{"formula": "gaseous MgH(OMe)", "case": "name: hydrido(methoxo)magnesium", "xc": "ωB97X-D3(BJ)", "stockholder (Hirshfeld) charge on Mg [e]": 0.65, "q_Hirshfeld(terminal H on central Mg) [e]": -0.24, "Hirshfeld charge on the methoxy ligand [e]": -0.41}
{"formula": "gas-phase reaction SiH4 → SiH3 + H", "xc": "ωB97M(2)//PBE0-D3(BJ)", "remark": "not checked against measurements", "ΔH_298K of reaction [kJ mol⁻¹]": 386.2}